Simulation summary

crystal & case & theory & remark & r(Ti-H) [Å] & smallest bonded Ti–Si distance [Å] & d_max(Ti–Si) [Å] \\
\hline
clean (001) face of TiSi₂ in the C54 structure & surface Ti atom (bonded to H and 8 Si; level with the adsorbate-free surface's top heavy atom) beside reacted SiHMe3 (split into C3H9Si (on Si and Ti) and H (on Si and Ti)), θ = 0.64 nm⁻² & r2SCAN+rVV10 & the thin slab distorts; the surface is metastable, as it has a lower form; other products may be lower & 1.96 & 2.55 & 2.95 \\